Calculated properties

ZrMoO5 (C2/c, No. 15), (010) slab by DFT (r2SCAN) => E_surf 0.53 J/m²